Relaxed structures from a DFT study of Ta on C's site in SiC (P63mc); 4H polytype, quasi-cubic (k) C site, Ta relaxed off the site

They can include metastable forms, forms that only their symmetry keeps from distorting, and reference structures, such as a clean host or a free molecule. Many lattices were held, and may come from another functional.

A supercell with the defect (35 C, 36 Si and 1 Ta atoms, charge +2, net moment 1 μB), relaxed in r2SCAN:
72
Lattice="9.228 0 0 4.614 7.9917 0 0 0 10.0714" pbc="T T T"
Si 4.616 2.665 0.018
Si 10.751 2.687 0.025
Si 6.155 5.343 0.017
Si 12.278 5.333 0.026
Si 7.68 7.983 0.018
Ta 8.692 0.311 1.182
C 3.102 0.005 1.887
C 4.654 2.643 1.895
C 7.742 2.601 1.862
C 1.6 2.697 1.908
C 3.079 5.262 1.91
C 6.161 5.306 1.886
C 9.245 5.32 1.876
C 10.85 7.983 1.861
Si 3.115 1.773 2.524
Si 6.179 1.763 2.531
Si 4.637 4.411 2.524
Si 7.709 4.435 2.496
Si 10.776 4.435 2.527
Si 6.082 7.145 2.464
Si 9.244 7.093 2.496
Si 9.356 1.923 2.725
Si 12.241 6.924 2.726
C 3.082 1.782 4.417
C 6.169 1.769 4.417
C 4.614 4.434 4.417
C 7.691 4.447 4.383
C 10.763 4.443 4.416
C 6.134 7.116 4.409
C 9.225 7.104 4.384
C 9.244 1.813 4.551
C 12.281 7.075 4.552
Si 0.004 0 5.035
Si 3.075 0 4.998
Si 4.622 2.662 5.037
Si 7.676 2.701 5.041
Si 6.153 5.332 4.998
Si 9.223 5.333 5.021
Si 10.729 7.989 5.042
Si 1.575 2.694 5.07
Si 3.07 5.283 5.07
C 4.614 2.666 6.93
C 7.678 2.706 6.908
C 10.783 2.702 6.937
C 6.166 5.32 6.896
C 9.22 5.335 6.91
C 12.282 5.297 6.937
C 7.706 7.986 6.896
C 10.725 7.984 6.909
C 0.001 0.002 7.038
Si 1.658 0.965 7.493
Si 7.562 0.965 7.457
Si 4.609 6.077 7.493
Si 4.603 0.897 7.559
Si 3.09 3.547 7.596
Si 6.14 3.56 7.559
Si 9.228 3.572 7.552
Si 7.69 6.218 7.552
Si 10.751 6.209 7.552
Si 0.005 -0.001 8.976
C 7.613 0.935 9.322
C 1.54 0.912 9.432
C 4.589 0.892 9.447
C 6.137 3.573 9.447
C 9.229 3.566 9.437
C 4.595 6.204 9.431
C 7.678 6.224 9.443
C 10.756 6.211 9.438
C 3.075 3.554 9.479
Si 7.687 2.713 10.03
Si 10.724 7.973 10.029
Si 9.218 5.335 10.068

A supercell with the defect (127 C, 128 Si and 1 Ta atoms, charge +2, net moment 1 μB), relaxed in r2SCAN:
256
Lattice="12.304 0 0 6.152 10.6556 0 0 0 20.1428" pbc="T T T"
Si 4.618 2.661 0.007
Si 7.689 2.663 0.003
Si 13.834 2.694 0.015
Si 3.076 5.326 0.007
Si 6.155 5.323 0.007
Si 9.227 5.337 0.004
Si 12.305 5.343 0.001
Si 7.696 7.992 0.017
Si 10.762 7.993 0.004
Si 13.828 7.982 0.001
Si 16.886 7.98 0.014
Si 9.229 10.648 0.017
Si 12.293 10.65 0.003
Ta 11.745 0.318 1.202
C 3.085 0.013 1.886
C 7.718 2.648 1.887
C 10.809 2.609 1.856
C 1.606 2.729 1.9
C 4.641 2.66 1.89
C 3.091 5.318 1.888
C 6.169 5.307 1.89
C 9.245 5.311 1.886
C 12.317 5.328 1.887
C 4.593 7.898 1.901
C 7.683 7.979 1.886
C 10.763 7.994 1.885
C 13.849 7.98 1.887
C 12.33 10.649 1.886
C 15.455 10.651 1.852
Si 3.111 1.783 2.531
Si 6.173 1.77 2.525
Si 9.249 1.767 2.54
Si 4.63 4.431 2.529
Si 7.708 4.427 2.525
Si 10.791 4.432 2.515
Si 13.873 4.475 2.536
Si 6.165 7.072 2.531
Si 9.227 7.105 2.523
Si 12.298 7.109 2.525
Si 15.366 7.059 2.536
Si 7.61 9.82 2.471
Si 10.768 9.769 2.524
Si 13.864 9.752 2.516
Si 12.438 1.95 2.718
Si 16.834 9.562 2.724
C 3.082 1.783 4.422
C 6.163 1.775 4.414
C 9.249 1.767 4.424
C 4.622 4.438 4.418
C 7.699 4.435 4.414
C 10.771 4.437 4.406
C 13.852 4.448 4.426
C 6.152 7.099 4.422
C 9.226 7.109 4.411
C 12.304 7.107 4.413
C 15.381 7.095 4.426
C 7.672 9.781 4.398
C 10.763 9.772 4.411
C 13.85 9.77 4.407
C 12.322 1.818 4.533
C 16.894 9.734 4.536
Si 3.066 0 5.032
Si 6.15 0 5.038
Si 4.624 2.663 5.046
Si 7.697 2.662 5.046
Si 6.159 5.321 5.047
Si 9.229 5.332 5.038
Si 12.308 5.331 5.044
Si 7.687 8.002 5.032
Si 10.763 7.995 5.039
Si 13.843 7.989 5.044
Si 0.004 -0.001 5.066
Si 1.572 2.688 5.099
Si 10.762 2.682 5.083
Si 3.086 5.323 5.056
Si 4.612 7.95 5.1
Si 15.363 10.653 5.084
C 3.072 0 6.922
C 6.153 -0.001 6.924
C 12.303 0.001 6.946
C 4.619 2.663 6.931
C 7.694 2.662 6.93
C 3.082 5.325 6.938
C 6.155 5.324 6.931
C 9.23 5.329 6.924
C 12.304 5.328 6.927
C 7.688 7.995 6.922
C 10.765 7.993 6.923
C 13.843 7.992 6.927
C 9.22 0.003 6.953
C 1.552 2.671 6.962
C 10.761 2.67 6.952
C 4.615 7.975 6.963
Si 1.54 0.886 7.57
Si 4.611 0.885 7.555
Si 7.683 0.889 7.569
Si 10.763 0.889 7.573
Si 6.155 3.549 7.56
Si 3.087 3.553 7.577
Si 9.223 3.556 7.569
Si 12.305 3.556 7.571
Si 4.618 6.204 7.578
Si 7.691 6.218 7.555
Si 10.765 6.217 7.555
Si 13.843 6.214 7.559
Si 6.154 8.877 7.57
Si 9.226 8.88 7.554
Si 12.301 8.879 7.555
Si 15.377 8.875 7.571
C 4.61 0.886 9.449
C 7.688 6.216 9.449
C 10.763 6.215 9.447
C 13.841 6.213 9.45
C 9.225 8.879 9.448
C 12.301 8.878 9.447
C 1.536 0.886 9.46
C 7.685 0.887 9.458
C 10.763 0.887 9.462
C 6.151 3.549 9.452
C 3.078 3.551 9.464
C 9.224 3.552 9.458
C 12.302 3.552 9.459
C 4.614 6.21 9.464
C 6.15 8.878 9.46
C 15.377 8.877 9.459
Si -0.001 -0.001 10.075
Si 1.538 2.664 10.075
Si 4.616 2.662 10.073
Si 7.687 2.664 10.074
Si 10.764 2.665 10.075
Si 3.075 5.327 10.076
Si 6.153 5.325 10.073
Si 9.226 5.33 10.069
Si 12.303 5.33 10.069
Si 4.613 7.99 10.076
Si 7.69 7.992 10.072
Si 10.764 7.991 10.066
Si 13.838 7.99 10.069
Si 9.227 10.653 10.072
Si 12.3 10.654 10.069
Si 15.377 10.654 10.075
C -0.001 0 11.967
C 3.074 -0.001 11.964
C 6.149 0.001 11.957
C 9.227 -0.001 11.966
C 4.615 2.664 11.961
C 7.688 2.665 11.961
C 10.766 2.665 11.966
C 13.84 2.664 11.967
C 6.152 5.327 11.961
C 9.226 5.33 11.957
C 12.303 5.331 11.956
C 15.379 5.328 11.962
C 7.689 7.993 11.964
C 10.765 7.992 11.955
C 13.839 7.991 11.956
C 16.916 7.993 11.967
Si 3.079 1.778 12.582
Si 6.152 1.776 12.584
Si 9.225 1.779 12.58
Si 12.304 1.776 12.584
Si 4.614 4.441 12.585
Si 7.69 4.441 12.584
Si 10.766 4.448 12.576
Si 13.84 4.446 12.58
Si 6.152 7.101 12.581
Si 9.231 7.105 12.579
Si 12.302 7.106 12.58
Si 15.375 7.104 12.58
Si 7.689 9.769 12.584
Si 10.767 9.766 12.579
Si 13.836 9.766 12.576
Si 16.919 9.769 12.584
C 3.079 1.78 14.479
C 6.152 1.777 14.481
C 9.226 1.78 14.475
C 12.305 1.776 14.499
C 4.614 4.442 14.482
C 7.691 4.443 14.481
C 13.84 4.45 14.475
C 10.767 4.452 14.469
C 6.153 7.103 14.479
C 9.233 7.106 14.475
C 12.302 7.108 14.477
C 15.373 7.104 14.475
C 7.69 9.77 14.499
C 10.769 9.767 14.475
C 13.835 9.765 14.469
C 16.921 9.771 14.499
Si 0.003 0 15.08
Si 3.09 0.003 15.081
Si 6.15 0.001 15.093
Si 9.208 0 15.069
Si 4.617 2.667 15.1
Si 7.686 2.668 15.094
Si 10.758 2.685 15.069
Si 13.85 2.681 15.077
Si 3.076 5.329 15.096
Si 6.152 5.325 15.099
Si 9.227 5.331 15.093
Si 12.302 5.336 15.093
Si 4.605 7.978 15.076
Si 7.696 7.98 15.081
Si 10.766 7.993 15.097
Si 13.835 7.991 15.093
C 4.615 2.666 16.993
C 7.687 2.666 16.987
C 10.759 2.701 16.954
C 13.849 2.699 16.967
C 6.151 5.326 16.993
C 9.229 5.333 16.985
C 12.302 5.337 16.985
C 15.376 5.33 16.989
C 7.707 7.972 16.974
C 10.762 7.994 16.99
C 13.834 7.99 16.985
C 16.892 7.968 16.967
C 15.346 10.645 16.954
C 9.253 10.652 16.975
C 12.3 10.652 16.985
C 6.157 10.654 17.098
Si 10.641 0.961 17.515
Si 4.631 0.893 17.625
Si 7.665 0.893 17.61
Si 1.658 0.969 17.552
Si 3.09 3.568 17.625
Si 6.151 3.551 17.625
Si 9.21 3.57 17.61
Si 12.304 3.573 17.606
Si 4.606 6.193 17.625
Si 7.693 6.196 17.625
Si 10.764 6.22 17.622
Si 13.839 6.217 17.621
Si 6.143 8.731 17.551
Si 9.233 8.876 17.624
Si 12.299 8.878 17.622
Si 15.363 8.868 17.606
Si 6.159 10.647 19.057
C 10.69 0.928 19.384
C 1.543 0.914 19.493
C 4.604 0.885 19.516
C 7.671 0.888 19.506
C 3.075 3.549 19.519
C 6.153 3.548 19.518
C 9.217 3.562 19.506
C 12.306 3.565 19.501
C 4.613 6.213 19.519
C 7.686 6.22 19.516
C 10.762 6.219 19.516
C 13.843 6.213 19.515
C 6.13 8.854 19.49
C 9.215 8.884 19.516
C 12.297 8.877 19.516
C 15.368 8.868 19.501
Si 10.764 2.713 20.094
Si 15.336 10.632 20.093

A supercell with the defect (35 C, 36 Si and 1 Ta atoms, charge +2, net moment 1 μB), relaxed in HSE06 with r2SCAN's correction to the forces for the k-mesh:
72
Lattice="9.2062 0 0 4.6031 7.9728 0 0 0 10.0483" pbc="T T T"
Si 4.601 2.655 0.02
Si 10.719 2.676 0.029
Si 6.135 5.329 0.02
Si 12.244 5.319 0.029
Si 7.655 7.961 0.021
Ta 8.672 0.309 1.17
C 3.095 0.001 1.885
C 4.646 2.633 1.893
C 7.73 2.585 1.858
C 1.595 2.686 1.907
C 3.073 5.249 1.908
C 6.148 5.291 1.884
C 9.225 5.304 1.872
C 10.834 7.96 1.856
Si 3.111 1.768 2.519
Si 6.171 1.757 2.526
Si 4.63 4.4 2.519
Si 7.696 4.421 2.489
Si 10.755 4.424 2.523
Si 6.069 7.13 2.457
Si 9.23 7.075 2.49
Si 9.338 1.91 2.725
Si 12.224 6.911 2.725
C 3.082 1.782 4.408
C 6.161 1.768 4.408
C 4.609 4.428 4.408
C 7.679 4.44 4.372
C 10.743 4.437 4.407
C 6.124 7.104 4.398
C 9.21 7.09 4.373
C 9.228 1.812 4.548
C 12.259 7.062 4.547
Si 0.007 0.001 5.029
Si 3.07 0.001 4.985
Si 4.614 2.657 5.026
Si 7.66 2.697 5.03
Si 6.142 5.321 4.986
Si 9.204 5.322 5.009
Si 10.706 7.972 5.031
Si 1.576 2.69 5.061
Si 3.066 5.271 5.06
C 4.603 2.658 6.916
C 7.66 2.701 6.893
C 10.759 2.695 6.925
C 6.153 5.306 6.881
C 9.198 5.321 6.895
C 12.252 5.282 6.924
C 7.688 7.965 6.88
C 10.698 7.962 6.894
C 0.001 0 7.023
Si 7.538 0.96 7.436
Si 4.589 0.891 7.544
Si 1.653 0.96 7.477
Si 6.123 3.548 7.544
Si 9.204 3.56 7.536
Si 4.595 6.056 7.477
Si 7.669 6.199 7.536
Si 10.722 6.19 7.536
Si 3.08 3.534 7.584
Si 13.807 7.97 8.945
C 7.589 0.925 9.299
C 1.522 0.902 9.417
C 4.57 0.884 9.427
C 6.115 3.559 9.427
C 9.2 3.551 9.417
C 4.575 6.19 9.416
C 7.652 6.203 9.422
C 10.723 6.19 9.417
C 3.06 3.54 9.462
Si 7.665 2.701 10.007
Si 9.192 5.319 10.046
Si 10.695 7.951 10.006

A supercell with the defect (35 C, 36 Si and 1 Ta atoms, charge +2, net moment 1 μB), relaxed in PBEsol with r2SCAN's correction to the forces for the k-mesh:
72
Lattice="9.2371 0 0 4.6185 7.9995 0 0 0 10.0796" pbc="T T T"
Si 4.616 2.663 0.021
Si 10.753 2.684 0.031
Si 6.155 5.346 0.021
Si 12.285 5.338 0.03
Si 7.679 7.987 0.023
Ta 8.687 0.323 1.168
C 3.105 0 1.893
C 4.665 2.64 1.899
C 7.761 2.588 1.864
C 1.605 2.696 1.912
C 3.087 5.264 1.914
C 6.17 5.309 1.891
C 9.257 5.322 1.877
C 10.877 7.986 1.862
Si 3.125 1.773 2.527
Si 6.195 1.761 2.535
Si 4.649 4.413 2.527
Si 7.724 4.434 2.496
Si 10.79 4.441 2.532
Si 9.263 7.099 2.496
Si 6.079 7.159 2.458
Si 9.374 1.919 2.737
Si 12.269 6.932 2.735
C 3.093 1.789 4.422
C 6.183 1.774 4.422
C 4.626 4.443 4.422
C 7.706 4.456 4.384
C 10.779 4.453 4.42
C 6.143 7.129 4.406
C 9.241 7.115 4.385
C 9.259 1.819 4.565
C 12.3 7.087 4.564
Si 0.008 0.001 5.047
Si 3.079 0.001 4.999
Si 6.122 -0.001 5.046
Si 4.631 2.666 5.042
Si 7.686 2.708 5.046
Si 6.162 5.341 4.999
Si 9.235 5.341 5.024
Si 1.583 2.699 5.077
Si 3.077 5.288 5.076
C 4.618 2.667 6.938
C 7.686 2.712 6.914
C 10.794 2.705 6.948
C 6.175 5.323 6.901
C 9.228 5.339 6.916
C 12.292 5.298 6.946
C 7.715 7.99 6.901
C 10.733 7.988 6.915
C 4.62 7.999 7.041
Si 1.658 0.962 7.501
Si 7.564 0.963 7.457
Si 4.611 6.076 7.499
Si 4.604 0.894 7.568
Si 3.092 3.545 7.61
Si 6.143 3.559 7.568
Si 9.234 3.572 7.56
Si 7.695 6.22 7.56
Si 10.758 6.211 7.56
Si 13.85 7.995 8.976
C 7.609 0.93 9.327
C 9.231 3.564 9.446
C 4.589 6.209 9.448
C 10.758 6.209 9.446
C 1.524 0.904 9.453
C 4.583 0.886 9.458
C 3.069 3.551 9.494
C 6.134 3.571 9.458
C 7.677 6.224 9.452
Si 7.692 2.71 10.038
Si 10.731 7.977 10.037
Si 9.222 5.337 10.077
